{"formula": "Cd6Hg12Zn3Te19I2", "sg": "#1", "case": "pair in the far arrangement", "xc": "DFT (r2SCAN)", "shortest I–I distance [angstrom]": 7.806}